With r2SCAN+rVV10, we obtain for ErI$_3$ (erbium iodide) (space group C2/m, no. 12) (remark: 4f levels left out) an energy above hull of 0.0 meV/atom, a density of 5.47 g/cm³ and a formation energy with spin-orbit coupling of -1.578 eV/atom. In the lab, ErI3 (R-3) shows a formation enthalpy of -140 kcal/mol, or -1.518 eV/atom (298 K). In the lab, ErI3 (hexagonal, R-3) shows a density of 5.5 g/cm³ (approximate).